First-principles data

MnFe3PtNi3 (space group Imm2) | PBEsol | energy of formation: -0.1 eV/atom
Lu<sub>5</sub>ScHf<sub>2</sub>N<sub>8</sub> (space group Immm, orthorhombic) | r²SCAN | energy of formation: -2.1 eV/atom
CdHg<sub>2</sub>S<sub>2</sub>Se (space group Cmc2<sub>1</sub>, orthorhombic) | PBEsol+D3(BJ) (remark: doubtful: it includes the strain energy of another functional's geometry) | energy of formation: -0.4 eV/atom
Ba<sub>2</sub>Sr<sub>2</sub>P<sub>2</sub>O (space group I4/mmm, tetragonal) | r2SCAN+D4 | energy of formation: -1.8 eV/atom
VMo (space group Fd-3m, cubic) | r²SCAN | energy of formation: -0.1 eV/atom
magnesium orthostannate (space group Cmc2<sub>1</sub>, orthorhombic) | TPSS (remark: doubtful: it includes the strain energy of another functional's geometry) | energy of formation: -2.3 eV/atom
Ba<sub>4</sub>RhAu (space group P4/mmm, tetragonal) | r²SCAN | energy of formation: -0.4 eV/atom
TaMo3S6Te2 (space group Cm) | r2SCAN+D3(BJ) | energy of formation: -0.9 eV/atom
Y<sub>3</sub>ZnGa<sub>2</sub> (space group P-3m1, trigonal) | PBEsol | energy of formation: -0.6 eV/atom
FeNiSe<sub>4</sub> (space group C2/m, monoclinic) | LDA (remark: doubtful: it includes the strain energy of another functional's geometry) | energy of formation: -0.3 eV/atom
Rb2CaZn2Se4 (space group C2/m) | LDA | energy of formation: -1.2 eV/atom
GaBNP (space group C2/m, monoclinic) | SevenNet-l3i5+D3(BJ) (machine-learned potential) | energy of formation: -0.3 eV/atom
Ti<sub>5</sub>V<sub>3</sub>C<sub>2</sub>N<sub>2</sub> (space group Cm, monoclinic) | HSE06 (remark: doubtful: it includes the strain energy of another functional's geometry) | energy of formation: -1.0 eV/atom
NbFe2In (space group Fm-3m) | LDA (remark: doubtful: it includes the strain energy of another functional's geometry) | energy of formation: -0.1 eV/atom
dicalcium nitride hydride (space group Fd-3m, cubic) | PBEsol | energy of formation: -0.9 eV/atom
Mn<sub>3</sub>Co (space group Fm-3m, cubic) | HSE06 (remark: doubtful: it includes the strain energy of another functional's geometry) | energy of formation: 0.2 eV/atom
Sn<sub>2</sub>Ge<sub>11</sub>Si<sub>3</sub> (space group Pm, monoclinic) | HSE06 | energy of formation: 0.1 eV/atom
Hf<sub>3</sub>TiGa<sub>2</sub>Si<sub>4</sub> (space group Cm, monoclinic) | PET-MAD-S 1.6 (machine-learned potential) | energy of formation: -0.6 eV/atom
Sc<sub>3</sub>Ru<sub>2</sub>Au (space group P4/mmm, tetragonal) | optB88-vdW (remark: doubtful: it includes the strain energy of another functional's geometry) | energy of formation: -0.8 eV/atom
YZrN<sub>2</sub> (space group R-3m, rhombohedral) | LDA (remark: doubtful: it includes the strain energy of another functional's geometry) | energy of formation: -2.4 eV/atom
Al<sub>5</sub>PAsSb<sub>3</sub> (space group Imm2, orthorhombic) | HSE06 | energy of formation: -0.4 eV/atom
Ca<sub>2</sub>Ag<sub>3</sub>AuGe<sub>2</sub>S<sub>8</sub> (space group P2, monoclinic) | PET-OMAD-S (machine-learned potential) | energy of formation: -0.7 eV/atom
antifluorite dilithium sulfide (space group Fm-3m, cubic) | MACE-MPA-0 (machine-learned potential) | energy of formation: -1.3 eV/atom; vs expt.: formation enthalpy = -446 kJ/mol (298 K)
ZnHg<sub>5</sub>Te<sub>6</sub> (space group P31m, trigonal) | HSE06 (remark: doubtful: it includes the strain energy of another functional's geometry) | energy of formation: -0.3 eV/atom
Sn<sub>4</sub>Cd<sub>3</sub>HgSe<sub>8</sub> (space group R3m, rhombohedral) | BEEF-vdW | energy of formation: -0.3 eV/atom
Mg5Zn (space group P4/mmm) | PET-OMat-S (machine-learned potential) | energy of formation: 0.0 eV/atom
TaAg5Pt3 (space group Imm2) | LDA (remark: doubtful: it includes the strain energy of another functional's geometry) | energy of formation: -0.1 eV/atom
FeTa2S6 (space group Cm) | r2SCAN+D3(BJ) | energy of formation: -1.0 eV/atom
LaCo<sub>2</sub>P<sub>2</sub> (space group P4/nmm, tetragonal) | PET-OMat-S (machine-learned potential) | energy of formation: -1.0 eV/atom
V<sub>2</sub>CdBr<sub>6</sub> (space group C2/m, monoclinic), free-standing 2D crystal, thickness 1 layer | LDA (remark: not the ground state) | energy of formation: -1.1 eV/atom
Y<sub>2</sub>Rh<sub>2</sub>In (space group Immm, orthorhombic) | PBEsol | energy of formation: -0.8 eV/atom
V11Ru (space group Immm) | PBEsol | energy of formation: -0.1 eV/atom